Calculated properties

DFT-r2SCAN predicts that a C vacancy near the interface of SiO2 on the polar faces of 4H-SiC (model 3) (6.4 Å into the 4H-SiC from interface 1, the Si face, (0001), of 4H-SiC against SiO2, at a site bonded to 4 Si) (remark: one site in one model; the same calculation in HSE06 missed its lab check) has an effective correlation energy U (charge +1) of 0.22 eV, an effective correlation energy U (charge 0) of 0.92 eV and an effective correlation energy U (charge -1) of 0.16 eV.